Relaxed structures from a DFT study of interstitial B at the Si core of the basal 30° Shockley partial in SiC (P63mc)

They can include metastable forms and reference structures, such as a clean host or a free molecule. Learned potentials proposed many of the starting structures, and made any amorphous part.

The defect in the perfect supercell (BC448Si448, charge +2, net moment 1 μB), relaxed in r2SCAN:
897
Lattice="18.6574 -20.1532 -1.5388 18.6574 20.1532 1.5388 0 0 12.3107" pbc="T T T"
Si 17.78 -17.649 -0.004
C 17.781 -15.766 0.023
Si 15.987 -15.12 0.013
Si 21.337 -15.087 -0.022
C 15.996 -13.236 0.008
C 21.323 -13.218 -0.001
Si 14.213 -12.598 0.005
Si 19.543 -12.589 0.004
Si 24.877 -12.596 0
C 14.216 -10.705 0.004
C 19.544 -10.702 0.004
C 24.874 -10.704 0.002
Si 10.661 -10.08 0.002
Si 15.99 -10.076 0.003
Si 21.322 -10.074 0.002
Si 26.653 -10.078 0
C 10.662 -8.191 0.001
C 15.992 -8.19 0.002
C 21.321 -8.19 0.002
C 26.651 -8.191 0
Si 7.109 -7.563 -0.001
Si 12.439 -7.559 0.001
Si 17.768 -7.556 0.002
Si 23.099 -7.557 0.001
Si 28.428 -7.56 0
C 7.109 -5.666 -0.002
C 12.439 -5.665 0
C 17.768 -5.664 0.001
C 23.098 -5.664 0.001
C 28.428 -5.665 0
Si 5.335 -5.048 -0.005
Si 10.664 -5.043 -0.001
Si 15.992 -5.039 0.001
Si 21.321 -5.039 0.001
Si 26.651 -5.041 0.001
Si 31.979 -5.045 -0.002
C 5.333 -3.154 -0.006
C 10.664 -3.153 -0.002
C 15.992 -3.151 0
C 21.322 -3.151 0.001
C 26.651 -3.152 0.001
C 31.981 -3.154 -0.001
Si 3.562 -2.527 -0.01
Si 8.891 -2.524 -0.004
Si 14.217 -2.52 -0.001
Si 19.545 -2.519 0.001
Si 24.873 -2.52 0.001
Si 30.201 -2.523 0.001
C 3.554 -0.625 0.002
C 8.888 -0.628 -0.006
C 14.215 -0.626 -0.001
C 19.545 -0.625 0.001
C 24.875 -0.626 0.002
C 30.204 -0.627 0.003
C 35.536 -0.631 0
Si 15.993 -0.001 -0.001
Si 21.321 -0.001 0.001
Si 26.649 -0.002 0.003
Si 31.974 -0.004 0.001
Si 20.507 -17.531 1.413
C 15.103 -15.743 1.55
C 20.437 -15.706 1.533
C 13.326 -13.229 1.544
C 18.655 -13.227 1.546
C 23.983 -13.234 1.541
Si 16.875 -12.591 1.545
Si 22.213 -12.59 1.541
C 11.55 -10.704 1.541
C 16.879 -10.702 1.543
C 22.209 -10.702 1.542
Si 13.325 -10.078 1.542
Si 18.655 -10.073 1.543
Si 23.988 -10.076 1.54
C 7.997 -8.192 1.538
C 13.327 -8.191 1.54
C 18.656 -8.189 1.541
C 23.986 -8.19 1.54
C 29.317 -8.191 1.538
Si 9.775 -7.562 1.539
Si 15.103 -7.557 1.541
Si 20.433 -7.556 1.541
Si 25.763 -7.558 1.539
C 9.775 -5.666 1.538
C 15.104 -5.664 1.54
C 20.433 -5.664 1.54
C 25.763 -5.665 1.54
C 31.094 -5.665 1.538
Si 8.001 -5.047 1.536
Si 13.328 -5.041 1.539
Si 18.657 -5.038 1.54
Si 23.986 -5.039 1.54
Si 29.314 -5.042 1.539
C 8.001 -3.156 1.535
C 13.328 -3.152 1.538
C 18.657 -3.151 1.54
C 23.986 -3.152 1.54
C 29.316 -3.153 1.54
Si 6.232 -2.531 1.529
Si 11.554 -2.522 1.537
Si 16.881 -2.52 1.539
Si 22.209 -2.52 1.54
Si 27.537 -2.521 1.54
Si 32.862 -2.527 1.537
C 0.892 -0.653 1.5
C 6.23 -0.632 1.526
C 11.55 -0.627 1.536
C 16.88 -0.625 1.539
C 22.21 -0.626 1.54
C 27.54 -0.626 1.541
C 32.864 -0.629 1.54
Si 2.667 -0.004 1.538
Si 8.009 -0.005 1.531
Si 13.329 -0.002 1.537
Si 18.657 -0.001 1.539
Si 23.985 -0.002 1.54
Si 29.312 -0.003 1.542
Si 34.625 -0.011 1.526
C 2.689 1.891 1.499
C 7.994 1.884 1.534
C 13.325 1.887 1.537
C 18.656 1.887 1.539
C 23.986 1.887 1.541
C 29.318 1.886 1.544
Si 4.47 2.526 1.509
Si 9.777 2.518 1.536
Si 15.104 2.518 1.538
Si 20.433 2.518 1.54
Si 25.761 2.518 1.542
Si 31.09 2.519 1.546
C 4.443 4.414 1.532
C 9.77 4.411 1.537
C 15.102 4.413 1.538
C 20.433 4.413 1.539
C 25.763 4.412 1.542
C 31.095 4.411 1.546
Si 7.998 5.038 1.536
Si 13.326 5.036 1.538
Si 18.656 5.036 1.539
Si 23.985 5.035 1.541
Si 29.314 5.037 1.544
C 7.993 6.923 1.538
C 13.325 6.925 1.538
C 18.656 6.926 1.538
C 23.987 6.925 1.54
C 29.318 6.924 1.543
Si 11.549 7.556 1.538
Si 16.879 7.555 1.538
Si 22.21 7.554 1.539
Si 27.539 7.555 1.541
C 27.542 9.45 1.54
C 11.548 9.45 1.538
C 16.879 9.451 1.537
C 22.21 9.451 1.538
Si 13.325 10.073 1.538
Si 18.655 10.071 1.537
Si 23.988 10.071 1.538
C 13.325 11.963 1.538
C 18.656 11.964 1.536
C 23.988 11.962 1.537
Si 15.1 12.59 1.536
Si 20.434 12.587 1.535
C 15.101 14.487 1.535
C 20.434 14.486 1.534
Si 18.655 15.099 1.529
C 18.654 16.991 1.525
Si 16.875 17.621 1.532
C 18.718 -18.315 1.644
Si 18.645 -15.1 1.551
C 34.672 1.876 1.566
Si 19.552 17.601 3.048
Si 17.722 -17.603 3.146
C 17.766 -15.731 3.093
Si 15.977 -15.105 3.089
Si 21.321 -15.1 3.091
C 15.989 -13.226 3.085
C 21.32 -13.227 3.081
Si 14.208 -12.593 3.083
Si 19.542 -12.589 3.086
Si 24.877 -12.596 3.078
C 14.214 -10.702 3.081
C 19.544 -10.701 3.082
C 24.874 -10.705 3.078
Si 10.66 -10.08 3.079
Si 15.989 -10.075 3.082
Si 21.321 -10.074 3.08
Si 26.653 -10.078 3.078
C 10.662 -8.191 3.078
C 15.991 -8.189 3.08
C 21.321 -8.19 3.079
C 26.651 -8.191 3.078
Si 7.111 -7.565 3.077
Si 12.439 -7.559 3.079
Si 17.768 -7.556 3.08
Si 23.099 -7.557 3.079
Si 28.428 -7.56 3.078
C 7.112 -5.669 3.076
C 12.439 -5.665 3.078
C 17.768 -5.664 3.079
C 23.098 -5.664 3.079
C 28.428 -5.665 3.078
Si 5.34 -5.054 3.072
Si 10.665 -5.043 3.077
Si 15.992 -5.039 3.079
Si 21.321 -5.038 3.079
Si 26.65 -5.041 3.078
Si 31.978 -5.045 3.077
C 5.342 -3.163 3.071
C 10.663 -3.153 3.076
C 15.992 -3.151 3.078
C 21.322 -3.151 3.079
C 26.651 -3.152 3.079
C 31.981 -3.153 3.078
Si 3.577 -2.553 3.055
Si 8.891 -2.525 3.074
Si 14.217 -2.521 3.077
Si 19.545 -2.519 3.078
Si 24.873 -2.52 3.079
Si 30.2 -2.523 3.079
C 3.588 -0.653 3.052
C 8.886 -0.629 3.073
C 14.215 -0.626 3.076
C 19.545 -0.625 3.078
C 24.875 -0.626 3.079
C 30.204 -0.627 3.081
C 35.5 -0.644 3.079
Si 5.367 -0.015 3.06
Si 10.667 -0.004 3.075
Si 15.993 -0.002 3.077
Si 21.321 -0.001 3.079
Si 26.649 -0.002 3.08
Si 31.973 -0.003 3.081
C 5.32 1.875 3.063
C 10.659 1.885 3.075
C 15.991 1.887 3.077
C 21.321 1.887 3.079
C 26.652 1.886 3.081
C 31.985 1.885 3.085
Si 7.116 2.518 3.073
Si 12.44 2.518 3.076
Si 17.768 2.518 3.078
Si 23.097 2.518 3.079
Si 28.425 2.518 3.082
Si 33.752 2.522 3.092
C 7.101 4.409 3.076
C 12.435 4.412 3.076
C 17.767 4.413 3.078
C 23.098 4.413 3.079
C 28.429 4.412 3.082
Si 5.331 5.036 3.072
Si 10.662 5.037 3.076
Si 15.991 5.036 3.077
Si 21.321 5.036 3.078
Si 26.65 5.036 3.081
Si 31.976 5.039 3.085
C 10.659 6.924 3.077
C 15.99 6.926 3.077
C 21.321 6.926 3.078
C 26.652 6.924 3.08
Si 8.885 7.557 3.077
Si 14.214 7.555 3.076
Si 19.544 7.555 3.077
Si 24.875 7.554 3.079
Si 30.203 7.556 3.081
C 8.882 9.449 3.078
C 14.214 9.451 3.076
C 19.544 9.452 3.076
C 24.876 9.45 3.078
Si 10.66 10.074 3.077
Si 15.991 10.072 3.076
Si 21.322 10.071 3.076
Si 26.653 10.072 3.078
C 15.991 11.965 3.076
C 21.322 11.964 3.076
Si 12.435 12.592 3.077
Si 17.767 12.59 3.075
Si 23.101 12.587 3.075
C 17.769 14.493 3.074
C 23.102 14.485 3.074
Si 15.986 15.103 3.073
Si 21.327 15.097 3.069
C 15.987 16.996 3.072
C 21.327 16.994 3.067
B 1.211 1.032 4.057
Si 18.581 20.034 4.495
C 15.1 -15.739 4.628
C 20.424 -15.731 4.623
Si 18.645 -15.098 4.637
C 13.324 -13.228 4.622
C 18.653 -13.222 4.625
C 23.982 -13.236 4.613
Si 16.873 -12.589 4.625
Si 22.211 -12.591 4.621
C 11.549 -10.703 4.619
C 16.878 -10.7 4.621
C 22.209 -10.702 4.619
Si 13.324 -10.077 4.62
Si 18.655 -10.073 4.621
Si 23.987 -10.076 4.617
C 7.997 -8.192 4.616
C 13.326 -8.19 4.618
C 18.656 -8.189 4.619
C 23.986 -8.191 4.617
C 29.317 -8.191 4.616
Si 9.775 -7.562 4.617
Si 15.103 -7.557 4.619
Si 20.433 -7.556 4.619
Si 25.763 -7.558 4.617
C 9.775 -5.666 4.616
C 15.104 -5.664 4.618
C 20.433 -5.664 4.618
C 25.763 -5.665 4.617
C 31.093 -5.665 4.616
Si 8.001 -5.047 4.615
Si 13.328 -5.041 4.617
Si 18.657 -5.038 4.618
Si 23.986 -5.039 4.617
Si 29.314 -5.042 4.617
C 8 -3.155 4.613
C 13.327 -3.152 4.616
C 18.657 -3.151 4.617
C 23.986 -3.152 4.618
C 29.316 -3.153 4.618
Si 6.23 -2.533 4.612
Si 11.553 -2.522 4.615
Si 16.881 -2.52 4.617
Si 22.209 -2.52 4.618
Si 27.537 -2.521 4.618
Si 32.861 -2.524 4.618
C 6.223 -0.632 4.612
C 11.55 -0.627 4.614
C 16.88 -0.625 4.616
C 22.21 -0.626 4.618
C 27.539 -0.626 4.619
C 32.867 -0.626 4.621
C 0.888 -0.498 4.615
Si 2.809 -0.119 4.616
Si 8.008 -0.007 4.613
Si 13.329 -0.002 4.615
Si 18.657 -0.001 4.617
Si 23.985 -0.002 4.618
Si 29.312 -0.003 4.62
Si 34.627 0.001 4.632
C 2.545 1.838 4.613
C 7.99 1.882 4.612
C 13.325 1.886 4.615
C 18.656 1.887 4.617
C 23.986 1.887 4.618
C 29.317 1.886 4.621
C 34.638 1.886 4.633
Si 4.448 2.503 4.594
Si 9.776 2.518 4.614
Si 15.104 2.518 4.616
Si 20.433 2.518 4.617
Si 25.761 2.518 4.619
Si 31.088 2.519 4.624
C 4.419 4.387 4.612
C 9.768 4.411 4.614
C 15.102 4.413 4.616
C 20.433 4.413 4.617
C 25.764 4.412 4.62
C 31.094 4.412 4.623
Si 7.996 5.037 4.614
Si 13.326 5.036 4.615
Si 18.656 5.036 4.616
Si 23.985 5.035 4.618
Si 29.313 5.037 4.621
C 7.993 6.923 4.615
C 13.325 6.925 4.615
C 18.656 6.926 4.616
C 23.987 6.925 4.617
C 29.318 6.924 4.62
Si 11.55 7.556 4.615
Si 16.879 7.555 4.615
Si 22.21 7.554 4.617
Si 27.539 7.555 4.619
C 27.541 9.45 4.617
C 11.548 9.45 4.616
C 16.879 9.452 4.615
C 22.21 9.452 4.616
Si 13.325 10.073 4.615
Si 18.656 10.072 4.615
Si 23.988 10.071 4.616
C 13.325 11.963 4.615
C 18.657 11.966 4.614
C 23.988 11.963 4.615
Si 15.1 12.591 4.615
Si 20.434 12.589 4.614
C 15.102 14.489 4.615
C 20.434 14.493 4.612
Si 18.657 15.104 4.612
C 18.658 17.021 4.607
Si 16.857 17.605 4.613
C 18.628 -18.247 4.668
Si 20.399 -17.603 4.683
C 5.3 1.875 6.14
Si 7.105 2.518 6.145
C 21.328 17.021 6.147
Si 19.557 17.62 6.132
Si 17.738 -17.616 6.203
C 17.76 -15.731 6.174
Si 15.98 -15.106 6.169
Si 21.324 -15.104 6.166
C 15.988 -13.224 6.163
C 21.32 -13.225 6.159
Si 14.209 -12.592 6.161
Si 19.543 -12.588 6.164
Si 24.876 -12.597 6.154
C 14.213 -10.701 6.159
C 19.544 -10.7 6.16
C 24.874 -10.705 6.154
Si 10.66 -10.079 6.157
Si 15.989 -10.074 6.16
Si 21.321 -10.073 6.158
Si 26.652 -10.079 6.155
C 10.662 -8.191 6.156
C 15.991 -8.189 6.158
C 21.321 -8.189 6.157
C 26.651 -8.191 6.155
Si 7.11 -7.564 6.155
Si 12.439 -7.559 6.157
Si 17.768 -7.556 6.158
Si 23.099 -7.557 6.156
Si 28.428 -7.56 6.155
C 7.11 -5.667 6.153
C 12.439 -5.665 6.156
C 17.769 -5.664 6.157
C 23.098 -5.664 6.156
C 28.428 -5.665 6.156
Si 5.337 -5.052 6.154
Si 10.664 -5.043 6.155
Si 15.992 -5.039 6.157
Si 21.321 -5.038 6.157
Si 26.65 -5.041 6.156
Si 31.978 -5.044 6.155
C 5.337 -3.158 6.152
C 10.663 -3.153 6.154
C 15.992 -3.152 6.156
C 21.322 -3.151 6.157
C 26.651 -3.152 6.157
C 31.981 -3.152 6.156
Si 3.569 -2.549 6.167
Si 8.891 -2.525 6.153
Si 14.217 -2.521 6.155
Si 19.545 -2.519 6.156
Si 24.873 -2.52 6.157
Si 30.2 -2.522 6.157
C 3.573 -0.645 6.183
C 8.886 -0.629 6.152
C 14.215 -0.626 6.154
C 19.545 -0.625 6.156
C 24.875 -0.626 6.157
C 30.203 -0.627 6.159
C 35.524 -0.621 6.162
Si 5.358 -0.012 6.16
Si 10.667 -0.004 6.153
Si 15.993 -0.002 6.155
Si 21.321 -0.001 6.156
Si 26.649 -0.002 6.158
Si 31.971 -0.002 6.162
Si 37.271 0.019 6.224
C 10.659 1.885 6.152
C 15.991 1.887 6.155
C 21.321 1.887 6.156
C 26.652 1.886 6.158
C 31.977 1.886 6.164
Si 12.439 2.518 6.153
Si 17.768 2.518 6.155
Si 23.097 2.518 6.157
Si 28.425 2.518 6.16
Si 33.741 2.524 6.177
C 7.099 4.408 6.151
C 12.435 4.412 6.154
C 17.767 4.413 6.155
C 23.098 4.413 6.157
C 28.429 4.412 6.16
Si 5.327 5.032 6.157
Si 10.661 5.037 6.153
Si 15.991 5.036 6.154
Si 21.321 5.036 6.156
Si 26.65 5.036 6.159
Si 31.975 5.04 6.163
C 10.659 6.924 6.154
C 15.991 6.926 6.154
C 21.321 6.926 6.155
C 26.652 6.924 6.158
Si 8.885 7.556 6.154
Si 14.214 7.556 6.154
Si 19.544 7.555 6.155
Si 24.875 7.554 6.156
Si 30.202 7.557 6.159
C 8.882 9.449 6.155
C 14.214 9.452 6.154
C 19.545 9.453 6.154
C 24.876 9.45 6.155
Si 10.66 10.074 6.155
Si 15.991 10.073 6.154
Si 21.322 10.072 6.154
Si 26.653 10.071 6.156
C 15.991 11.966 6.154
C 21.322 11.966 6.153
Si 12.435 12.592 6.154
Si 17.767 12.592 6.153
Si 23.1 12.589 6.153
C 17.769 14.496 6.151
C 23.099 14.492 6.152
Si 15.985 15.105 6.154
Si 21.324 15.104 6.151
C 15.987 17 6.157
C 18.653 -18.264 7.716
Si 20.428 -17.629 7.704
C 15.1 -15.74 7.707
C 20.43 -15.739 7.697
Si 18.653 -15.106 7.708
C 13.325 -13.228 7.7
C 18.655 -13.225 7.703
C 23.986 -13.229 7.693
Si 16.876 -12.591 7.702
Si 22.212 -12.59 7.696
C 11.549 -10.703 7.697
C 16.879 -10.701 7.699
C 22.209 -10.701 7.696
Si 13.324 -10.077 7.698
Si 18.655 -10.074 7.699
Si 23.988 -10.076 7.694
C 7.996 -8.191 7.694
C 13.326 -8.19 7.696
C 18.656 -8.189 7.697
C 23.987 -8.19 7.695
C 29.317 -8.191 7.694
Si 9.774 -7.561 7.695
Si 15.103 -7.557 7.697
Si 20.433 -7.556 7.696
Si 25.764 -7.558 7.694
C 9.774 -5.666 7.694
C 15.104 -5.664 7.696
C 20.433 -5.663 7.696
C 25.763 -5.665 7.695
C 31.093 -5.665 7.693
Si 8 -5.046 7.693
Si 13.328 -5.041 7.695
Si 18.657 -5.038 7.696
Si 23.986 -5.039 7.695
Si 29.314 -5.042 7.694
C 7.999 -3.155 7.691
C 13.327 -3.152 7.694
C 18.657 -3.151 7.695
C 23.986 -3.152 7.696
C 29.316 -3.153 7.695
Si 6.228 -2.529 7.694
Si 11.553 -2.522 7.693
Si 16.881 -2.52 7.694
Si 22.209 -2.52 7.695
Si 27.537 -2.521 7.696
Si 32.865 -2.523 7.695
C 0.89 -0.622 7.703
C 6.225 -0.631 7.694
C 11.55 -0.627 7.692
C 16.88 -0.625 7.694
C 22.21 -0.626 7.695
C 27.539 -0.626 7.697
C 32.865 -0.626 7.699
Si 2.663 0 7.711
Si 8.005 -0.005 7.691
Si 13.329 -0.002 7.693
Si 18.657 -0.001 7.694
Si 23.985 -0.002 7.696
Si 29.311 -0.003 7.698
Si 34.629 0.002 7.71
C 2.66 1.885 7.702
C 7.986 1.884 7.685
C 13.325 1.886 7.692
C 18.656 1.887 7.694
C 23.987 1.887 7.696
C 29.315 1.886 7.7
C 34.635 1.89 7.714
Si 4.439 2.522 7.695
Si 9.773 2.518 7.688
Si 15.104 2.518 7.693
Si 20.433 2.518 7.695
Si 25.762 2.518 7.697
Si 31.085 2.519 7.704
C 4.436 4.41 7.693
C 9.769 4.411 7.691
C 15.102 4.413 7.693
C 20.433 4.413 7.695
C 25.764 4.412 7.697
C 31.093 4.412 7.702
Si 7.996 5.037 7.691
Si 13.326 5.036 7.692
Si 18.656 5.036 7.694
Si 23.985 5.035 7.696
Si 29.313 5.037 7.7
C 7.993 6.923 7.691
C 13.325 6.925 7.693
C 18.656 6.926 7.693
C 23.987 6.925 7.695
C 29.317 6.924 7.698
Si 11.55 7.556 7.693
Si 16.879 7.555 7.693
Si 22.21 7.555 7.694
Si 27.539 7.555 7.697
C 27.541 9.45 7.695
C 11.548 9.45 7.693
C 16.88 9.453 7.693
C 22.21 9.452 7.693
Si 13.325 10.073 7.693
Si 18.656 10.072 7.692
Si 23.988 10.072 7.694
C 13.325 11.963 7.693
C 18.657 11.967 7.691
C 23.988 11.964 7.692
Si 15.1 12.591 7.693
Si 20.433 12.591 7.691
C 15.101 14.489 7.692
C 20.434 14.496 7.689
Si 18.66 15.116 7.683
C 18.666 17.039 7.674
Si 16.87 17.634 7.693
Si 17.759 -17.63 9.247
C 17.768 -15.741 9.247
Si 15.987 -15.112 9.244
Si 21.327 -15.107 9.229
C 15.991 -13.229 9.24
C 21.322 -13.226 9.235
Si 14.211 -12.595 9.238
Si 19.544 -12.592 9.239
Si 24.879 -12.593 9.231
C 14.214 -10.703 9.236
C 19.544 -10.702 9.238
C 24.875 -10.702 9.233
Si 10.66 -10.079 9.235
Si 15.989 -10.076 9.237
Si 21.321 -10.073 9.235
Si 26.653 -10.078 9.232
C 10.662 -8.191 9.234
C 15.992 -8.19 9.236
C 21.321 -8.189 9.235
C 26.652 -8.19 9.233
Si 7.109 -7.563 9.232
Si 12.438 -7.559 9.235
Si 17.768 -7.556 9.236
Si 23.099 -7.557 9.234
Si 28.428 -7.56 9.233
C 7.109 -5.666 9.231
C 12.439 -5.665 9.234
C 17.769 -5.664 9.235
C 23.098 -5.664 9.234
C 28.428 -5.665 9.233
Si 5.335 -5.047 9.231
Si 10.664 -5.043 9.233
Si 15.992 -5.039 9.234
Si 21.322 -5.039 9.234
Si 26.65 -5.04 9.234
Si 31.98 -5.044 9.232
C 5.333 -3.154 9.229
C 10.663 -3.153 9.231
C 15.992 -3.151 9.233
C 21.322 -3.151 9.234
C 26.651 -3.152 9.234
C 31.982 -3.153 9.233
Si 3.561 -2.527 9.233
Si 8.89 -2.524 9.23
Si 14.217 -2.52 9.232
Si 19.545 -2.519 9.234
Si 24.873 -2.52 9.234
Si 30.201 -2.522 9.234
C 3.556 -0.628 9.233
C 8.886 -0.628 9.229
C 14.215 -0.626 9.232
C 19.545 -0.625 9.234
C 24.874 -0.626 9.235
C 30.203 -0.627 9.237
C 35.535 -0.626 9.236
Si 5.337 -0.004 9.231
Si 10.666 -0.003 9.23
Si 15.993 -0.002 9.232
Si 21.321 -0.001 9.234
Si 26.649 -0.002 9.236
Si 31.972 -0.003 9.239
Si 37.306 0 9.243
C 5.33 1.884 9.223
C 10.658 1.886 9.227
C 15.99 1.887 9.232
C 21.321 1.887 9.234
C 26.652 1.886 9.237
C 31.978 1.886 9.244
Si 7.111 2.519 9.227
Si 12.439 2.518 9.23
Si 17.768 2.518 9.233
Si 23.097 2.518 9.235
Si 28.425 2.518 9.239
C 7.105 4.411 9.23
C 12.436 4.412 9.231
C 17.767 4.413 9.233
C 23.098 4.413 9.235
C 28.429 4.412 9.239
Si 5.334 5.04 9.231
Si 10.662 5.037 9.23
Si 15.991 5.036 9.232
Si 21.321 5.036 9.234
Si 26.65 5.036 9.237
Si 31.976 5.04 9.242
C 10.659 6.924 9.231
C 15.99 6.926 9.232
C 21.321 6.926 9.233
C 26.652 6.924 9.236
Si 8.885 7.557 9.231
Si 14.214 7.556 9.232
Si 19.544 7.555 9.232
Si 24.875 7.555 9.234
Si 30.203 7.557 9.237
C 8.882 9.45 9.232
C 14.214 9.452 9.232
C 19.545 9.452 9.231
C 24.876 9.45 9.233
Si 10.66 10.074 9.232
Si 15.991 10.073 9.232
Si 21.322 10.072 9.231
Si 26.653 10.072 9.234
C 15.992 11.966 9.23
C 21.322 11.965 9.23
Si 12.435 12.592 9.232
Si 17.768 12.595 9.228
Si 23.101 12.589 9.232
C 17.771 14.5 9.223
C 23.1 14.488 9.23
Si 15.988 15.11 9.23
Si 21.325 15.104 9.233
C 15.992 17.003 9.229
C 21.322 17 9.232
Si 19.549 17.632 9.234
Si 33.745 2.522 9.25
Si 20.444 -17.626 10.742
C 18.671 -18.277 10.786
C 15.106 -15.744 10.785
C 20.437 -15.738 10.77
Si 18.66 -15.114 10.779
C 13.327 -13.23 10.778
C 18.655 -13.232 10.781
C 23.987 -13.227 10.77
Si 16.877 -12.595 10.778
Si 22.215 -12.586 10.769
C 11.55 -10.704 10.774
C 16.88 -10.704 10.776
C 22.21 -10.699 10.773
Si 13.325 -10.078 10.775
Si 18.655 -10.074 10.776
Si 23.989 -10.075 10.773
C 7.996 -8.191 10.771
C 13.327 -8.191 10.774
C 18.656 -8.19 10.774
C 23.987 -8.19 10.773
C 29.317 -8.191 10.771
Si 9.774 -7.561 10.772
Si 15.103 -7.558 10.774
Si 20.433 -7.556 10.774
Si 25.764 -7.558 10.772
C 9.774 -5.666 10.771
C 15.104 -5.664 10.773
C 20.433 -5.664 10.773
C 25.763 -5.665 10.773
C 31.094 -5.665 10.771
Si 8 -5.045 10.77
Si 13.328 -5.041 10.772
Si 18.657 -5.038 10.773
Si 23.986 -5.039 10.773
Si 29.315 -5.042 10.772
C 7.998 -3.153 10.768
C 13.328 -3.152 10.771
C 18.657 -3.151 10.773
C 23.986 -3.152 10.773
C 29.316 -3.153 10.773
Si 6.226 -2.526 10.767
Si 11.554 -2.522 10.77
Si 16.881 -2.52 10.772
Si 22.209 -2.52 10.773
Si 27.537 -2.521 10.773
Si 32.866 -2.524 10.771
C 0.892 -0.631 10.764
C 6.221 -0.629 10.766
C 11.551 -0.626 10.769
C 16.88 -0.625 10.772
C 22.21 -0.626 10.773
C 27.539 -0.626 10.774
C 32.869 -0.628 10.775
Si 2.669 -0.006 10.77
Si 8.003 -0.004 10.767
Si 13.329 -0.002 10.77
Si 18.657 -0.001 10.772
Si 23.985 -0.002 10.774
Si 29.311 -0.003 10.775
Si 34.638 -0.005 10.773
C 2.67 1.883 10.763
C 7.998 1.885 10.764
C 13.324 1.887 10.77
C 18.656 1.887 10.772
C 23.986 1.887 10.774
C 29.318 1.886 10.779
C 34.648 1.884 10.786
Si 4.45 2.521 10.761
Si 9.777 2.518 10.767
Si 15.103 2.518 10.771
Si 20.433 2.518 10.773
Si 25.761 2.518 10.775
Si 31.09 2.519 10.782
C 4.442 4.412 10.768
C 9.771 4.412 10.769
C 15.101 4.413 10.771
C 20.433 4.413 10.772
C 25.763 4.412 10.775
C 31.095 4.412 10.781
Si 8 5.038 10.768
Si 13.326 5.036 10.77
Si 18.656 5.036 10.772
Si 23.985 5.036 10.774
Si 29.314 5.037 10.778
C 7.994 6.924 10.77
C 13.324 6.925 10.77
C 18.656 6.926 10.771
C 23.987 6.925 10.773
C 29.318 6.924 10.776
Si 11.549 7.556 10.77
Si 16.879 7.555 10.771
Si 22.21 7.554 10.772
Si 27.539 7.555 10.774
C 27.541 9.45 10.773
C 11.548 9.45 10.771
C 16.879 9.452 10.77
C 22.21 9.451 10.77
Si 13.325 10.073 10.771
Si 18.656 10.072 10.769
Si 23.988 10.071 10.771
C 13.325 11.963 10.77
C 18.656 11.966 10.767
C 23.988 11.962 10.77
Si 15.101 12.591 10.769
Si 20.433 12.589 10.77
C 15.102 14.489 10.768
C 20.433 14.489 10.768
Si 18.657 15.108 10.767
C 18.656 17.002 10.763
Si 16.876 17.629 10.77
Si 5.339 -0.006 12.302
Si 10.667 -0.003 12.307
C 5.34 1.883 12.296
C 10.66 1.886 12.308
C 15.99 1.887 12.31
C 21.321 1.887 12.312
C 26.652 1.886 12.314
C 31.99 1.885 12.324
Si 7.119 2.519 12.301
Si 12.44 2.518 12.309
Si 17.768 2.518 12.311
Si 23.097 2.518 12.312
Si 28.425 2.518 12.316
Si 33.762 2.52 12.322
C 7.108 4.411 12.307
C 12.436 4.412 12.309
C 17.767 4.413 12.31
C 23.098 4.413 12.312
C 28.429 4.412 12.316
Si 5.339 5.043 12.302
Si 10.662 5.037 12.308
Si 15.991 5.036 12.31
Si 21.321 5.036 12.311
Si 26.65 5.036 12.314
Si 31.979 5.037 12.319
C 10.659 6.924 12.309
C 15.99 6.926 12.309
C 21.321 6.926 12.31
C 26.652 6.924 12.313
Si 8.885 7.557 12.309
Si 14.214 7.555 12.309
Si 19.544 7.555 12.31
Si 24.875 7.554 12.312
Si 30.204 7.556 12.315
C 8.882 9.45 12.31
C 24.876 9.45 12.31
C 14.213 9.451 12.309
C 19.544 9.452 12.309
Si 10.66 10.074 12.31
Si 15.99 10.072 12.309
Si 21.322 10.071 12.309
Si 26.653 10.072 12.311
C 15.99 11.963 12.308
C 21.322 11.963 12.308
Si 12.435 12.592 12.309
Si 17.766 12.589 12.306
Si 23.1 12.589 12.309
C 17.766 14.487 12.303
C 23.1 14.487 12.307
Si 15.988 15.107 12.306
Si 21.325 15.105 12.306
C 15.99 16.999 12.307
C 21.324 17 12.306
Si 19.548 17.623 12.3
Si 18.65 20.139 13.821
